{"formula": "(100) CoO2H surface", "sg": "Pnma", "case": "no spin", "xc": "r2SCAN+rVV10", "surface energy [J/m2]": 1.70}
{"formula": "cobalt palladium sulfide Co2Pd14S7", "sg": "Fmm2", "case": "(010)-oriented surface", "xc": "GGA-PBEsol", "surface energy [J/m2]": 1.09}
{"formula": "Cr4Co7Ga3 intermetallic", "sg": "R-3m", "case": "(0001)-oriented surface", "xc": "r²SCAN", "surface energy [J/m2]": 2.53}
{"formula": "(011) orthorhombic-I ZrO2 surface", "sg": "Pbca", "xc": "r²SCAN", "surface energy [J/m2]": 1.57, "experiment": "ZrO2 (phase not stated): mean surface energy 0.6 J/m²"}
{"formula": "Mn2GeC", "sg": "P63/mmc", "case": "(10-12) surface", "xc": "r²SCAN", "surface energy [J/m2]": 1.43}
{"formula": "titanium technetium oxide Ti2TcO6", "sg": "Imm2", "case": "(301)-oriented surface", "xc": "r²SCAN", "surface energy [J/m2]": 0.87}
{"formula": "(11-20) wurtzite BeO surface", "sg": "P63mc", "xc": "r2SCAN+rVV10", "surface energy [J/m2]": 1.84}
{"formula": "barium antimonide Ba2Sb", "sg": "I4/mmm", "case": "(102)-oriented surface", "xc": "r2SCAN+rVV10", "surface energy [J/m2]": 0.50}
{"formula": "sodium strontium phosphide NaSrP", "sg": "P-62m", "case": "(10-10)-oriented surface", "xc": "r²SCAN", "surface energy [J/m2]": 0.78}
{"formula": "(010) AlSiO2N surface", "sg": "Cc", "xc": "r²SCAN", "surface energy [J/m2]": 1.54}
{"formula": "barium cadmium oxide BaCdO2", "sg": "I-42d", "case": "(102)-oriented surface", "xc": "r²SCAN", "surface energy [J/m2]": 0.67}
{"formula": "(100) Fe2GeO5 surface", "sg": "Ima2", "xc": "r²SCAN", "surface energy [J/m2]": 0.95}
{"formula": "(0001) Fe3Mg2SbO9 surface", "sg": "P63/mcm", "xc": "r2SCAN+U", "surface energy [J/m2]": 1.30}
{"formula": "(001) MnCdGeO4 surface", "sg": "Imma", "xc": "r2SCAN+U+rVV10", "surface energy [J/m2]": 1.18}
{"formula": "Mn5PdPt4", "sg": "P4/m", "case": "(210) surface", "xc": "r²SCAN", "surface energy [J/m2]": 2.08}
{"formula": "TiMnH", "sg": "P4/nmm", "case": "(110) surface", "xc": "r²SCAN", "surface energy [J/m2]": 2.05}